The reaction F(g) → F(surface) on initially bare Al(100), after adsorbing 3.1 F per nm² (1.27 nm² cell) was studied in r2SCAN+rVV10 (remark: this method missed its lab check; a rebuilt layer, which a real surface needn't reach), where its mean reaction energy (from zero up to this coverage) equals -5.51 eV.
Within RPBE//r2SCAN+rVV10, the reaction O(surface) + 2 HF(g) → 2 F(surface) + H2O(g) on reconstruction of the clean β-phase Ga2O3 (010) face, with 0.7 O removed per nm² and 2 F put in place of each (surface area of 1.37 nm² per cell) (remark: not checked against measurements; a rebuilt layer, which a real surface needn't reach) is found to have a mean reaction energy (from zero up to this coverage) of -1.62 eV.
Within r2SCAN+rVV10, the reaction S(g) → S(surface) on initially bare Mo(110), after adsorbing 1.2 S per nm² (0.84 nm² cell) (remark: this method missed its lab check) is found to have a mean reaction energy (from zero up to this coverage) of -6.41 eV.
Within RPBE//r2SCAN+rVV10, the reaction OH(surface) + HBr(g) → Br(surface) + H2O(g) on hydroxylated anatase TiO2 (001) surface, terminal OH density 4.7 nm⁻², following replacement of 1.6 OH nm⁻² by Br (surface area of 1.28 nm² per cell) (remark: not checked against measurements; a rebuilt layer, which a real surface needn't reach) is found to have a mean reaction energy (from zero up to this coverage) of -0.02 eV and a mean reaction energy (from 0.8 per nm² up to this coverage) of 0.08 eV.
Within r2SCAN+rVV10, the reaction O(surface) + 2 HF(g) → 2 F(surface) + H2O(g) on originally bare (010) face of alpha-MoO3 with 7.0 oxygen atoms removed per square nanometer and 2 F put in place of each (surface area of 1.29 nm² per cell) (remark: not checked against measurements; a rebuilt layer, which a real surface needn't reach; the slab may be too thin) is found to have a mean reaction energy (from zero up to this coverage) of -0.47 eV and a mean reaction energy (from 5.4 per nm² up to this coverage) of -0.46 eV.
Within rev-vdW-DF2//r2SCAN+rVV10, the reaction H(g) → H(surface) on initially clean Cu(110) after adsorption of 22.3 H atoms per nm² (surface area of 0.72 nm² per cell) (remark: r2SCAN+rVV10 missed its lab check) is found to have a mean reaction energy (from zero up to this coverage) of -2.43 eV.
The reaction HCl(g) → HCl(surface, split or whole) on initially bare amorphous Al2O3, after adsorbing 7.2 HCl per nm² (1.11 nm² cell) was studied in (RPA+rSE)@PBEsol//r2SCAN+rVV10 (remark: not checked against measurements; a rebuilt layer, which a real surface needn't reach; one patch of a glass that a learned potential made), where its mean reaction energy (from zero up to this coverage) equals -1.18 eV.
The reaction S(surface) + 2 H2O(g) → 2 O(surface) + H2S(g) + H2(g) on 1L-MoS2 after S → 2 O exchange at 2.9 S sites per nm² (surface area of 1.40 nm² per cell) was studied in r2SCAN+rVV10 (remark: not checked against measurements; a rebuilt layer, which a real surface needn't reach; this coverage is unstable against its neighbours, or a lower structure was missed), where its mean reaction energy (from zero up to this coverage) equals 3.02 eV and its mean reaction energy (from 0.7 per nm² up to this coverage) equals 3.01 eV.
The reaction HCl(g) → HCl(surface, split or whole) on initially bare bixbyite Y2O3(111), after adsorbing 9.3 HCl per nm² (1.94 nm² cell) was studied in RPBE//r2SCAN+rVV10 (remark: not checked against measurements; a rebuilt layer, which a real surface needn't reach), where its mean reaction energy (from zero up to this coverage) equals -1.11 eV and its mean reaction energy (from 6.2 per nm² up to this coverage) equals -0.53 eV.
The reaction Br(g) → Br(surface) on initially clean Ir(111) after adsorption of 3.9 Br atoms per nm² (surface area of 0.76 nm² per cell) was studied in rev-vdW-DF2//r2SCAN+rVV10 (remark: r2SCAN+rVV10 missed its lab check), where its mean reaction energy (from zero up to this coverage) equals -2.97 eV.
The reaction HF(g) → F(surface) + 1/2 H2(g) on initially bare Ge(100), with buckled dimers (p(2×2)), after adsorbing 3.1 F per nm² (1.28 nm² cell) was studied in rev-vdW-DF2//r2SCAN+rVV10 (remark: r2SCAN+rVV10 missed its lab check on metals), where its mean reaction energy (from zero up to this coverage) equals -0.79 eV.
The reaction N(surface) + 3/2 Cl2(g) → 3 Cl(surface) + 1/2 N2(g) on initially bare β-Si3N4(10-10), after replacing 1.5 N per nm² by 3 Cl each (1.32 nm² cell) was studied in r2SCAN+rVV10 (remark: not checked against measurements; a rebuilt layer, which a real surface needn't reach), where its mean reaction energy (from zero up to this coverage) equals -7.68 eV.
Within RPBE//r2SCAN+rVV10, the reaction O(surface) + 2 HBr(g) → 2 Br(surface) + H2O(g) on pristine monoclinic HfO2(-111) slab after swapping 5.3 O atoms per nm² for 2 Br atoms each (surface area of 1.31 nm² per cell) (remark: not checked against measurements; a rebuilt layer, which a real surface needn't reach) is found to have a mean reaction energy (from zero up to this coverage) of -0.20 eV and a mean reaction energy (from 3.1 per nm² up to this coverage) of 0.41 eV.
The reaction H(surface) + HF(g) → F(surface) + H2(g) on 4H-SiC(0001), with one H on each top Si atom, after replacing 1.0 H per nm² by F (surface area of 0.98 nm² per cell) was studied in r2SCAN+rVV10 (remark: this method missed its lab check on metals; on the hexagonally stacked one of this polytype's two terraces), where its mean reaction energy (from zero up to this coverage) equals -1.41 eV.
The reaction H(g) → H(surface) on H-covered TiN(100) at a coverage of 5.6 H atoms/nm², starting from the clean surface (surface area of 0.71 nm² per cell) was studied in rev-vdW-DF2//r2SCAN+rVV10 (remark: not checked against measurements; a rebuilt layer, which a real surface needn't reach), where its mean reaction energy (from zero up to this coverage) equals -2.27 eV.
Within RPBE//r2SCAN+rVV10, the reaction HCl(g) → Cl(surface) + 1/2 H2(g) on initially bare Ru(0001), after adsorbing 15.9 Cl per nm² (0.76 nm² cell) (remark: r2SCAN+rVV10 missed its lab check; a rebuilt layer, which a real surface needn't reach) is found to have a mean reaction energy (from zero up to this coverage) of 0.03 eV.